crystal  space group  system  functional  result
Pb2Cd2S3Se  R-3m  -  r2SCAN  lowest optical phonon frequency at Γ (imaginary shown as negative) 44.77 cm⁻¹
Mg2Cd5STe6  R3m  ε_biax = +2.4% in the (0001) plane, all other strains zero  HSE06  lowest optical phonon frequency at Γ (imaginary shown as negative) 18.51 cm⁻¹
Ag2ZnSiSe4  I-42m  lattice fixed to that of Ag2ZnSiS4  r2SCAN  lowest optical phonon frequency at Γ (imaginary shown as negative) -27.42 cm⁻¹; orientationally averaged electronic relative permittivity εr,∞ 7.290; static refractive index n(0) averaged over directions 2.700
In2S3  C2/m  -  HSE06  lowest optical phonon frequency at Γ (imaginary shown as negative) 29.67 cm⁻¹
Sc2Au3Ag  P4mm  -  r2SCAN  lowest optical phonon frequency at Γ (imaginary shown as negative) 67.80 cm⁻¹
BaTiNb2O8  P-3m1  +3% uniaxial strain along [11-20], other dimensions held  PBEsol  lowest optical phonon frequency at Γ (imaginary shown as negative) -43.18 cm⁻¹; orientationally averaged electronic relative permittivity εr,∞ 4.173; static refractive index n(0) averaged over directions 2.043
Gd2MnCo2  Immm  -  PBEsol  lowest optical phonon frequency at Γ (imaginary shown as negative) 96.94 cm⁻¹
HfTi4Mn  C2/m  ε_biax = -3.6% in the (001) plane, all other strains zero  MACE-MPA-0 (machine-learned potential)  lowest optical phonon frequency at Γ (imaginary shown as negative) 101.7 cm⁻¹
NaBiTi2O6  R3  lattice fixed to that of NaBiHf2O6  SevenNet-0 (machine-learned potential)  lowest optical phonon frequency at Γ (imaginary shown as negative) 57.81 cm⁻¹
AgZn2AlTe4  I-42m  -  HISS  lowest optical phonon frequency at Γ (imaginary shown as negative) 47.85 cm⁻¹
Mg8Cu2AlZn  P422  uniaxial [001] strain of -0.5%  SevenNet-l3i5 (machine-learned potential)  lowest optical phonon frequency at Γ (imaginary shown as negative) 90.66 cm⁻¹
Ni3Sn  Pm-3m  lattice fixed to that of Ni3Ga  PET-OMat-S (machine-learned potential)  lowest optical phonon frequency at Γ (imaginary shown as negative) 179.5 cm⁻¹